DFT results

CH3I* → CH3* + I* on the Mo/Si-terminated (110) surface of tetragonal MoSi2
functional: RPBE//rev-vdW-DF2
remark: not checked against measurements
ΔrE for separately adsorbed species: -0.79 eV

reaction AlCl* → Al* + Cl* on Al/Cu-terminated η2-CuAl(001) (axes b < c < a)
functional: rev-vdW-DF2
remark: this method puts whole depositions too far uphill
ΔrE for separately adsorbed species: -0.11 eV

SiF4* → SiF3* + F* on Si-terminated Mo3Si(110) with 14.8 Si/nm² preadsorbed, 1.35 nm² surface supercell
functional: r2SCAN+rVV10//rev-vdW-DF2
remark: not checked against measurements; the surface itself rearranges; the layer rearranges into a higher form than its reference, and a lower one may exist; an adsorbed state may be short-lived; the layer has a lower arrangement that the search missed
ΔrE for separately adsorbed species: -0.16 eV

the reaction HfH(NH)Cl* → HfHCl* + NH* on Hf/N-terminated HfN(100)
functional: optB88-vdW//rev-vdW-DF2
remark: this method puts whole depositions too far uphill
ΔrE for separately adsorbed species: 1.76 eV

the reaction CH3C(O)2CC(O)O* → CH3C(O)O* + CC(O)O* on Rh(100)
functional: r2SCAN+rVV10//rev-vdW-DF2
remark: not checked against measurements
ΔrE for separately adsorbed species: -0.62 eV

the reaction Pt(CH2CHCH)* → Pt* + CH2CHCH* on Pt(111)
functional: rev-vdW-DF2
remark: this method puts whole depositions too far uphill
ΔrE for separately adsorbed species: 0.23 eV

surface step Al(CH3)2* + RuCl4* → Al(CH3)2Cl* + RuCl3* on the Al/Ru-terminated (110) face of RuAl
functional: rev-vdW-DF2
remark: this method puts whole depositions too far uphill
ΔrE for separately adsorbed species: 0.39 eV

the reaction CH* → C* + H* on Si-terminated tetragonal WSi2(112) precovered with 4.8 F per nm², 1.24 nm² cell
functional: RPBE//rev-vdW-DF2
remark: not checked against measurements; the surface itself rearranges
ΔrE for separately adsorbed species: 1.20 eV

the reaction Ir(C2H4)(acac)* → Ir(C2H4)* + acac* on Ir(100), acac: acetylacetonate
functional: optB88-vdW//rev-vdW-DF2
remark: this method puts whole depositions too far uphill
ΔrE for separately adsorbed species: -0.18 eV

the reaction HCOOH* → HCO* + OH* on Ru(10-15) precovered with 1.8 (Cp) per nm², 1.69 nm² cell
functional: RPBE//rev-vdW-DF2
remark: not checked against measurements
ΔrE for separately adsorbed species: -0.49 eV

Ge(110), with one F on each top Ge atom, etch step (*Ge)(*GeF)GeF2 + H(g) → (*Ge)GeHF2 + *GeF• (H• breaking the Ge-Ge chain bond; once the site has reacted with 1 F2), 1.36 nm² cell
functional: r2SCAN+rVV10
remark: not checked against measurements
reaction energy relative to the separated reactants: -1.54 eV
reaction energy relative to the separated reactants, at the most favorable site found: -1.61 eV

the reaction Ni(cyclo[CCHCHCHCH])* → Ni* + cyclo[CCHCHCHCH]* on Ni/Si-terminated NiSi(010) (axes b < a < c)
functional: rev-vdW-DF2
remark: this method puts whole depositions too far uphill
ΔrE for separately adsorbed species: -0.16 eV

Si(100)-(2×1), with one H on each dimer atom, etch step (*Si)2(*SiH)SiH + H2O2(g) → (*Si)(*SiH)SiH(OH) + *Si(OH) (H2O2 breaking the Si-Si back bond; biaxially strained by +2%), 1.23 nm² cell
functional: rev-vdW-DF2//r2SCAN+rVV10
remark: not checked against measurements
product energy relative to the separated reactants: -4.03 eV

surface reaction Si(CH3)3(N(C(CH3)(NCH3))(CH3))(a) → Si(CH3)2(N(C(CH3)(NCH3))(CH3))(a) + CH3(a) on Co(0001)
functional: RPBE//rev-vdW-DF2
remark: not checked against measurements
ΔrE for separately adsorbed species: -0.70 eV

Si2H6* scission to SiH3SiH2* + H* over Ni-terminated δ-phase Ni2Si (100) (lattice axes b < a < c) carrying 2.9 preadsorbed CH2CHCH2 per nm², 1.05 nm² surface supercell
functional: r2SCAN+rVV10//rev-vdW-DF2
remark: not checked against measurements; the layer rearranges into a higher form than its reference, and a lower one may exist; it may split as it lands; an adsorbate has partly split
ΔrE for separately adsorbed species: -0.23 eV

reaction SiH3Cl* → SiH3* + Cl* on Si-terminated PtSi(011) (axes b < a < c) precovered with 6.3 Cl per nm², 1.58 nm² surface supercell
functional: rev-vdW-DF2
remark: not checked against measurements; the layer rearranges into a higher form than its reference, and a lower one may exist; the surface itself rearranges
ΔrE for separately adsorbed species: 0.55 eV

the reaction Ni(CO)4* → Ni(CO)3* + CO* on Al/Ni-terminated NiAl(110)
functional: r2SCAN+rVV10//rev-vdW-DF2
remark: this method puts whole depositions too far uphill
ΔrE for separately adsorbed species: -0.44 eV

Zn2SiO4 with an amorphous structure, reaction Si-O + CH3OH → Si-OCH3 + H-O of one molecule with one Si-O bond, reaction at Si in 4-fold O coordination, cleaving a representative 1.62 Å bond to O that is linked to 1 Si and 2 Zn at 120° and 141° to the cleaved bond
functional: rev-vdW-DF2 on r2SCAN+rVV10 geometries
remark: the same calculation in r2SCAN+rVV10 missed its lab check on reaction energies; a learned potential made the glass; other bonds change too; the search is unsure in glasses with a metal
energy of reaction from the separated gas molecule and glass, negative when energetically favored: 1.98 eV

otherwise H-passivated diamond(001)-2×1, reaction F* + H* → HF(g) (recombinative desorption) at the two atoms of one dimer (C-F and C-H), surface cell area 1.01 nm²
functional: rev-vdW-DF2//r2SCAN+rVV10
remark: not checked against measurements
ΔE_rxn (separated products): 2.94 eV
surface reaction energy excluding product desorption: 2.48 eV
desorption energy of the gaseous product: 0.45 eV

monoclinic HfO2(001) bearing 7.6 bridging OH per nm² (hydroxylated), reaction O-H* + O-SiH(NMe2)2* → (O)2SiH(NMe2)* + HNMe2 (later ligand exchange; following O-H* + SiH(NMe2)3 → O-SiH(NMe2)2* + HNMe2; the grafted Si is bonded to one O of the surface), 1.06 nm² surface cell
functional: HSE06-D3(BJ)//r2SCAN+rVV10
remark: not checked against measurements; the by-product is still bonded
surface reaction energy before desorption of the gaseous product: 0.21 eV
desorption energy of the gas-phase product: 0.79 eV

(0001)-oriented β-Si3N4 with a mixed surface termination of F (6.0 per nm²) and NH (6.0 per nm²), etch step (*N)2(*NH)SiF + Cl(g) → (*N)2SiClF + *NH• (Cl• breaking the Si-N back bond (to *NH), from the Si side), surface unit cell of 1.50 nm²
functional: HSE06-D3(BJ)//r2SCAN+rVV10 with a ωB97M-V cluster correction
remark: not checked against measurements; other bonds change too; without the halogen atom's spin-orbit coupling
reaction energy relative to the separated reactants: 3.85 eV

decomposition of adsorbed Al(N(CH3)2)F2 to adsorbed AlF2 and N(CH3)2 on aluminum-terminated Ni2Al3(10-11)
functional: optB88-vdW//rev-vdW-DF2
remark: this method puts whole depositions too far uphill
ΔrE for separately adsorbed species: 0.45 eV

α-cristobalite SiO2(101) surface with 4.9 single silanol groups/nm², reaction Mg-O-H* + ZrCl4 → Mg-O-ZrCl3* + HCl (next cycle's ligand exchange; following O-H* + MgCp2 → O-Mg(C5H5)* + CpH and then O-Mg(C5H5)* + H2O → O-Mg(OH)* + CpH; the grafted Mg is bonded to two O and one OH of the surface), 1.63 nm² surface cell
functional: RPBE//r2SCAN+rVV10
remark: not checked against measurements; the reference surface relaxed to a lower form; the starting fragment isn't quite the equation's; the surface rearranged as it relaxed
E_rxn (non-interacting reactants to non-interacting products): 0.54 eV

reaction TiCpCl3* → TiCl3* + (Cp)* on Si/Ti-terminated Ti5Si3(0001)
functional: rev-vdW-DF2
remark: this method puts whole depositions too far uphill; the program warned about an electronic state
ΔrE for separately adsorbed species: -1.88 eV

pristine rutile GeO2(110), etch step *GeCl2 + HCl(g) → *GeCl2-Cl + H (on 1 O) (HCl splitting its H-Cl bond; once the site has reacted with 2 HCl), 1.07 nm² supercell
functional: HSE06-D3(BJ)//r2SCAN+rVV10
remark: not checked against measurements; other bonds change too; sensitive to the slab's thickness
product energy relative to the separated reactants: -0.86 eV

CH3CH2CH2CH2(ads) → CH3CH2CH2CH(ads) + H(ads) on HfSi(210) (Si termination, b < c < a setting)
functional: r2SCAN+rVV10//rev-vdW-DF2
remark: not checked against measurements
ΔrE for separately adsorbed species: -0.33 eV

AlClF* → AlF* + Cl* on D0₂₃-ZrAl3(110), Al-terminated
functional: RPBE//rev-vdW-DF2
remark: this method puts whole depositions too far uphill
ΔrE for separately adsorbed species: 0.17 eV

CH2N* → CH2* + N* step on the (101) face of Al/Cu-terminated θ-CuAl2
functional: optB88-vdW//rev-vdW-DF2
remark: not checked against measurements; the surface itself rearranges
ΔrE for separately adsorbed species: -0.47 eV

amorphous Si4O5N2, reaction Si-O + H2 → Si-H + H-O of one molecule with one Si-O bond, at one 1.62 Å bond picked as typical, with the attacked Si bonded to 3 O and 1 N, and the leaving O to 2 Si at an angle of 124° to the bond
functional: PBE0-D3(BJ) on r2SCAN+rVV10 geometries
remark: the same calculation in r2SCAN+rVV10 missed its lab check on reaction energies; a learned potential made the glass; the attacked bond doesn't fully break
energy of reaction from the separated gas molecule and glass, negative when energetically favored: 1.93 eV

dissociation of adsorbed SiBrI3 into adsorbed SiBrI2 and adsorbed I on the Si-terminated (021) surface of ZrSi2 (c < a < b setting)
functional: r2SCAN+rVV10//rev-vdW-DF2
remark: not checked against measurements; an adsorbed state has a lower form, perhaps behind a barrier
ΔrE for separately adsorbed species: -2.12 eV

*CH3CH2I → *CH2CH2I + *H on CO*-precovered Mo(110), 10.7 CO* nm⁻², 1.12 nm² surface supercell
functional: RPBE//rev-vdW-DF2
remark: not checked against measurements
ΔrE for separately adsorbed species: 1.86 eV

otherwise bare GaAs(110), reaction CH3* + H* → CH4(g) (recombinative desorption) at two bonded surface atoms (Ga-CH3 and N-H), surface cell area 1.35 nm²
functional: r2SCAN+rVV10
remark: not checked against measurements
ΔE_rxn (separated products): 0.91 eV
surface reaction energy excluding product desorption: 0.71 eV
desorption energy of the gaseous product: 0.20 eV